Simulation summary

* NbCo in Pnma: DFT-r2SCAN lightness (L*) 82, a* coordinate in CIELAB color space 2, colour coordinate b* 1, CIE 1976 a,b chroma 2
* Ca6Mg5Sn in Cmmm: DFT-r2SCAN lightness (L*) 82, a* coordinate in CIELAB color space 0.00, colour coordinate b* 4, CIE 1976 a,b chroma 4
* ZrSiSb in P4/nmm: DFT-r2SCAN lightness (L*) 75, a* coordinate in CIELAB color space -3, colour coordinate b* -3, CIE 1976 a,b chroma 4
* Ca3Au2Ge in Cmmm: DFT-r2SCAN lightness (L*) 81, a* coordinate in CIELAB color space -2, colour coordinate b* 11, CIE 1976 a,b chroma 11
* Zr4W3 in P6/mmm: DFT-r2SCAN lightness (L*) 83, a* coordinate in CIELAB color space -1, colour coordinate b* 1, CIE 1976 a,b chroma 2
* Sc4GeTe2Se in P2/m: DFT-r2SCAN lightness (L*) 66, a* coordinate in CIELAB color space 2, colour coordinate b* 5, CIE 1976 a,b chroma 6
* PaPt5 in F-43m: DFT-r2SCAN lightness (L*) 83, a* coordinate in CIELAB color space 2, colour coordinate b* 1, CIE 1976 a,b chroma 2
* CrFe2Co in P4/mmm: DFT-r2SCAN lightness (L*) 84, a* coordinate in CIELAB color space -2, colour coordinate b* 1, CIE 1976 a,b chroma 3
* YSc3P4 in Cmmm: DFT-r2SCAN lightness (L*) 69, a* coordinate in CIELAB color space 1, colour coordinate b* 1, CIE 1976 a,b chroma 2
* Hf2TaIr in P4/mmm: DFT-r2SCAN lightness (L*) 78, a* coordinate in CIELAB color space 2, colour coordinate b* 9, CIE 1976 a,b chroma 10
* LaIrAs in P63/mmc: DFT-r2SCAN lightness (L*) 70, a* coordinate in CIELAB color space 3, colour coordinate b* -3, CIE 1976 a,b chroma 4
* Sc3WC3 in Cmcm: DFT-r2SCAN lightness (L*) 69, a* coordinate in CIELAB color space 3, colour coordinate b* 6, CIE 1976 a,b chroma 6
* Zr2FeIr in P4/mmm: DFT-r2SCAN lightness (L*) 76, a* coordinate in CIELAB color space 0.00, colour coordinate b* 2, CIE 1976 a,b chroma 2
* Y3Pt8In in R3m: DFT-r2SCAN lightness (L*) 81, a* coordinate in CIELAB color space -3, colour coordinate b* 1, CIE 1976 a,b chroma 4
* Ti4MoC4N in R-3m: DFT-r2SCAN lightness (L*) 68, a* coordinate in CIELAB color space 2, colour coordinate b* -5, CIE 1976 a,b chroma 6
* Nb2RuTe4 in C2/m: DFT-r2SCAN lightness (L*) 72, a* coordinate in CIELAB color space -2, colour coordinate b* 1, CIE 1976 a,b chroma 2
* AuGe3Te4 in Imm2: r2SCAN+rVV10 lightness (L*) 90, a* coordinate in CIELAB color space 0.00, colour coordinate b* 0.00, CIE 1976 a,b chroma 0.00
* SrLa5Se6 in C2/m: r2SCAN+rVV10 lightness (L*) 55, a* coordinate in CIELAB color space -11, colour coordinate b* 25, CIE 1976 a,b chroma 27
* Sn3Bi in Immm: r2SCAN+rVV10 lightness (L*) 93, a* coordinate in CIELAB color space 2, colour coordinate b* -2, CIE 1976 a,b chroma 3
* BaSr4Al5Sn in P-6m2: DFT-r2SCAN lightness (L*) 78, a* coordinate in CIELAB color space -3, colour coordinate b* 4, CIE 1976 a,b chroma 5
* ScMg3Pd2 in Pmc2_1: DFT-r2SCAN lightness (L*) 85, a* coordinate in CIELAB color space 0.00, colour coordinate b* 6, CIE 1976 a,b chroma 6
* Ca8Mg2Pt in C2/m: DFT-r2SCAN lightness (L*) 85, a* coordinate in CIELAB color space -3, colour coordinate b* 14, CIE 1976 a,b chroma 15
* Sc2RuAl in Fm-3m: DFT-r2SCAN lightness (L*) 74, a* coordinate in CIELAB color space -5, colour coordinate b* 2, CIE 1976 a,b chroma 6
* Tb5Mg24 in I-43m: DFT-r2SCAN lightness (L*) 87, a* coordinate in CIELAB color space 5, colour coordinate b* 0.00, CIE 1976 a,b chroma 5